r²SCAN+U gives MnO₁₄TiV₄ in #147 (remark: the magnetic order is undecided) a largest atomic moment of 2.55 μB, a magnetisation of 0.11 T and a lead of parallel spins over the best other order of 0.0 meV per magnetic atom.

r2SCAN meta-GGA gives BiCLa₃ in #65 a shear modulus of 28 GPa and a Young's modulus of 72 GPa.

r2SCAN meta-GGA gives a B₄Co₁₉Si₈(100) slab in #5 a work function of 4.8 eV.

r2SCAN meta-GGA predicts that B₃C₆I₅La₉ in #59 has a shear modulus of 26 GPa and a Young's modulus of 67 GPa.

r2SCAN meta-GGA predicts that BiLu₄Sb₃ in #221 has a density of 9.29 g/cm³, an energy above competing phases of 4 meV/atom, a cohesive energy of 4.54 eV/atom and a states at Fermi level of 0.10 per eV per atom.

r2SCAN meta-GGA gives LaBe12Si in C2/m a net moment of 0.0 μB/atom.

r2SCAN meta-GGA gives a Pd₂Zr(103) slab in #139 a work function of 4.0 eV.

r2SCAN meta-GGA gives Li3Ag2AuGa4Al2O12 in Cmcm a net moment of 0.0 μB/atom.